crystal	symmetry	system	theory	remark	work function [eV]
NaGeSb	P63mc	(10-10) surface, 10.4 Å film	PBEsol	-	3.70
Hf2TiSe2Te4	C2/m	sheet, 1 layer	rVV10	-	5.03
(110)-oriented Hf3 Pd2 Ru1 surface	P4/mmm	film 6.8 angstroms in thickness	PBEsol	-	4.10
(100)-oriented Mo2 Nb3 W1 surface	Cmmm	film 9.0 angstroms in thickness	r2SCAN	doubtful: the cells may differ in a second way, such as a distortion that only some of them made, so their differences needn't come from the stated change	4.48
(010)-oriented Ag2 Ca1 Mg5 surface	Immm	film 4.3 angstroms in thickness	HSE06	-	3.32
(11-20)-oriented Ir1 Pt1 Rh2 surface	R-3m	film 5.4 angstroms in thickness	MS0	-	4.98
Ba5Ca	P4/mmm	(110) surface, 10.3 Å film	r2SCAN+SOC	-	2.42
(010)-oriented O4 Ti1 V1 surface	Imm2	film 5.6 angstroms in thickness	PBEsol+SOC	-	4.68